When the reaction HCOOH* → CHOH* + O* on Mo(110) precovered with 10.7 CO per nm² (1.12 nm² cell) is calculated with RPBE//rev-vdW-DF2 (remark: any barrier to entering the layer is left out), the energy of the transition state relative to the gas-phase reactant is 2.00 eV. When CH3OH(ads) → CH2OH(ads) + H(ads) on acetylacetonate-covered Rh(211) (1.7 ligands/nm²) (1.78 nm² cell, acac: acetylacetonate) is calculated with RPBE//rev-vdW-DF2 (remark: the barrier may be too high, as the path starts above the reactants' lowest state; any barrier to entering the layer is left out), the energy of the transition state relative to the gas-phase reactant is 0.37 eV.